crystal	symmetry	theory	V/N [Å³ per atom]
BaAuSi	P-6m2	DFT (PBE)	27.5